cubic triniobium tin, (100) slab
functional: the study of adsorption in BEEF-vdW (on RPBE's structures)
spread of the adsorption energy of H over BEEF-vdW's ensemble: 0.06 eV
spread of the adsorption energy of OH over BEEF-vdW's ensemble: 0.23 eV
spread of the adsorption energy of H less that of OH over BEEF-vdW's ensemble: 0.21 eV

Pd5InSi [P4/mmm], (112) slab, slab: large
functional: the study of adsorption in BEEF-vdW (on RPBE's structures)
spread of the adsorption energy of H over BEEF-vdW's ensemble: 0.12 eV
spread of the adsorption energy of S over BEEF-vdW's ensemble: 0.17 eV
spread of the adsorption energy of H less that of S over BEEF-vdW's ensemble: 0.09 eV

Sc5Rh4Si10 [P4/mbm], (110) slab
functional: the study of adsorption in BEEF-vdW (on RPBE's structures)
spread of the adsorption energy of H over BEEF-vdW's ensemble: 0.12 eV
spread of the adsorption energy of CO over BEEF-vdW's ensemble: 0.18 eV
spread of the adsorption energy of H less that of CO over BEEF-vdW's ensemble: 0.15 eV

Li5Pd3 [Cmmm], (110) slab
functional: the study of adsorption in BEEF-vdW (on RPBE's structures)
spread of the adsorption energy of H over BEEF-vdW's ensemble: 0.09 eV
spread of the adsorption energy of S over BEEF-vdW's ensemble: 0.16 eV
spread of the adsorption energy of H less that of S over BEEF-vdW's ensemble: 0.16 eV

PrMgSn [Pnma], (210) slab
functional: the study of adsorption in BEEF-vdW (on RPBE's structures)
spread of the adsorption energy of H over BEEF-vdW's ensemble: 0.14 eV
spread of the adsorption energy of CO over BEEF-vdW's ensemble: 0.18 eV
spread of the adsorption energy of H less that of CO over BEEF-vdW's ensemble: 0.10 eV

NbNiAs [Pnma], (210) slab
functional: the study of adsorption in BEEF-vdW (on RPBE's structures)
spread of the adsorption energy of H over BEEF-vdW's ensemble: 0.07 eV
spread of the adsorption energy of S over BEEF-vdW's ensemble: 0.18 eV
spread of the adsorption energy of H less that of S over BEEF-vdW's ensemble: 0.13 eV

TiV2C3 [C2/m], (131) slab, slab: large
functional: the study of adsorption in BEEF-vdW (on RPBE's structures)
spread of the adsorption energy of H over BEEF-vdW's ensemble: 0.10 eV

Y2CuGeBi [P63/mmc], (11-28) surface
functional: the study of adsorption in BEEF-vdW (on RPBE's structures)
spread of the adsorption energy of H over BEEF-vdW's ensemble: 0.12 eV
spread of the adsorption energy of CH3 over BEEF-vdW's ensemble: 0.18 eV
spread of the adsorption energy of H less that of CH3 over BEEF-vdW's ensemble: 0.08 eV

ZrNi3Ga2 [P63/mmc], (0001) slab
functional: the study of adsorption in BEEF-vdW (on RPBE's structures)
spread of the adsorption energy of H over BEEF-vdW's ensemble: 0.08 eV
spread of the adsorption energy of S over BEEF-vdW's ensemble: 0.19 eV
spread of the adsorption energy of H less that of S over BEEF-vdW's ensemble: 0.16 eV

NaFe6Ge6 [P6/mmm], (0001) slab, slab: large
functional: the study of adsorption in BEEF-vdW (on RPBE's structures)
spread of the adsorption energy of H over BEEF-vdW's ensemble: 0.05 eV
spread of the adsorption energy of N over BEEF-vdW's ensemble: 0.23 eV
spread of the adsorption energy of H less that of N over BEEF-vdW's ensemble: 0.21 eV

TaMo2Be2 [P4/mbm], (110) slab
functional: the study of adsorption in BEEF-vdW (on RPBE's structures)
spread of the adsorption energy of H over BEEF-vdW's ensemble: 0.06 eV

Sc3ZnO [Cmcm], (130) surface, slab: large
functional: the study of adsorption in BEEF-vdW (on RPBE's structures)
spread of the adsorption energy of H over BEEF-vdW's ensemble: 0.12 eV

Co9Si4 [I4/mcm], (001) surface
functional: the study of adsorption in BEEF-vdW (on RPBE's structures)
spread of the adsorption energy of H over BEEF-vdW's ensemble: 0.08 eV
spread of the adsorption energy of S over BEEF-vdW's ensemble: 0.15 eV
spread of the adsorption energy of H less that of S over BEEF-vdW's ensemble: 0.16 eV

Hf6NiGa2 [P-62m], (11-20) slab
functional: the study of adsorption in BEEF-vdW (on RPBE's structures)
spread of the adsorption energy of H over BEEF-vdW's ensemble: 0.06 eV
spread of the adsorption energy of Cl over BEEF-vdW's ensemble: 0.18 eV
spread of the adsorption energy of H less that of Cl over BEEF-vdW's ensemble: 0.14 eV

La2Pd2Ga [P4/mbm], (001) slab, slab: large
functional: the study of adsorption in BEEF-vdW (on RPBE's structures)
spread of the adsorption energy of H over BEEF-vdW's ensemble: 0.17 eV
spread of the adsorption energy of CO over BEEF-vdW's ensemble: 0.36 eV
spread of the adsorption energy of H less that of CO over BEEF-vdW's ensemble: 0.26 eV

LuPt2Ge [Pnma], (201) surface, slab: large
functional: the study of adsorption in BEEF-vdW (on RPBE's structures)
spread of the adsorption energy of H over BEEF-vdW's ensemble: 0.15 eV
spread of the adsorption energy of OOH over BEEF-vdW's ensemble: 0.38 eV
spread of the adsorption energy of H less that of OOH over BEEF-vdW's ensemble: 0.47 eV